Calculated properties

We ran HSE06 with charge correction, and PBE+U band edges corrected to HSE06 on an impurity atom of arsenic in the Al$_{10}$Ga$_{26}$N$_{36}$ lattice and found that its defect energy level relative to the valence band maximum is 0.7454 eV and its emitted photon energy hν is 2.76 eV.